| compound | case | functional | remark | result |
|---|---|---|---|---|
| non-crystalline InGaZnO₄ formed by cooling at 3 kelvin per picosecond | O atom (neighbours Ga at 1.81 Å (which has 4 O), Zn at 1.90 Å (4 O), In at 2.08 Å (4 O); 2.91 Å from the defect) at interstitial H (charge -1; as H on metal; nearest metals In at 1.8 Å, Ga at 2.7 Å, Zn at 2.9 Å, Ga at 2.9 Å and In at 2.9 Å) | HSE06 on r²SCAN geometries | such values missed their lab check; a learned potential made the glass; usually not the lowest form at this charge; includes a lasting rearrangement of the glass | ¹⁷O C_Q 5.06 MHz; quadrupole asymmetry parameter η 0.65 |
| a-InGaZnO (In:Ga:Zn = 2:2:1) | O atom (bonded to 1 In and 2 Ga; 2.51 Å from the defect) at interstitial H (charge -1; as H on metal; nearest metals In at 1.8 Å, Ga at 2.7 Å, In at 2.9 Å, Ga at 3.3 Å and Ga at 3.7 Å) | r²SCAN | such values missed their lab check; a learned potential made the glass; usually not the lowest form at this charge; includes a lasting rearrangement of the glass | ¹⁷O C_Q 5.12 MHz; quadrupole asymmetry parameter η 0.04 |
| a-InGaZnO (In:Ga:Zn = 1:1:2) | O atom (bonded to 1 In and 3 Zn; 3.02 Å from the defect) at an O vacancy holding one H (charge +1; as H on metal; the missing O was bonded to 2 In and 2 Zn; nearest metals Zn at 1.9 Å, In at 2.1 Å, In at 2.5 Å, Zn at 3.0 Å and Ga at 3.4 Å) | r²SCAN | such values missed their lab check; a learned potential made the glass; the sign means little, as η is near 1 | ¹⁷O C_Q 1.17 MHz; quadrupole asymmetry parameter η 0.92 |
| amorphous In-Ga-Zn oxide (In:Ga:Zn = 2:1:1) | O atom (bonded to 1 In, 1 Ga and 1 Zn at 1.81 to 2.06 Å), defect-free, quenched sample 2 | r²SCAN with semicore states | such values missed their lab check; a learned potential made the glass | ¹⁷O C_Q 4.05 MHz |
| a-InGaZnO (In:Ga:Zn = 2:1:3) | O atom (bonded to 1 In and 3 Zn at 1.90 to 2.50 Å), defect-free, quenched sample 1 | HSE06 on r²SCAN geometries | such values missed their lab check; a learned potential made the glass | ¹⁷O C_Q 3.11 MHz |
| a-InGaZnO (In:Ga:Zn = 4:2:3) | O atom (bonded to 1 In, 1 Ga and 1 Zn; 3.36 Å from the defect) at an O vacancy holding one H (charge +1; as H on metal; the missing O was bonded to 2 In and 2 Zn; nearest metals In at 2.0 Å, Zn at 2.2 Å, In at 2.3 Å, Zn at 2.6 Å and In at 3.4 Å) | LAK on r²SCAN geometries | such values missed their lab check; a learned potential made the glass | ¹⁷O C_Q 3.86 MHz |
| a-InGaZnO (In:Ga:Zn = 4:1:1) | O atom (bonded to 2 In, 1 Ga and 1 Zn; 3.25 Å from the defect) at interstitial H (charge +1; as a hydroxyl; nearest metals Ga at 2.4 Å, In at 2.6 Å, In at 2.6 Å, In at 2.9 Å and Ga at 3.2 Å) | HSE06 on r²SCAN geometries | such values missed their lab check; a learned potential made the glass | ¹⁷O C_Q -2.24 MHz |